Calculated properties

Mn$_{2}$NbSi in #225 was studied in r²SCAN with spin–orbit coupling, where its spin magnetization μ₀M equals 1.08 T.
Within r²SCAN+U, KNiTc$_{2}$O$_{8}$ in #12 is found to have an unsigned quadrupole coupling constant (QCC) of Ni of 5.07 MHz, a position of the highest-frequency peak in the nickel NQR spectrum of 2.56 MHz, a zz component of the Tc electric-field-gradient tensor in its principal axis system of 7.76 ×10²¹ V/m², an electric field gradient asymmetry η at the technetium nucleus of 0.66, an unsigned quadrupole coupling constant (QCC) of Tc of 24.2 MHz and a position of the highest-frequency peak in the technetium NQR spectrum of 3.89 MHz.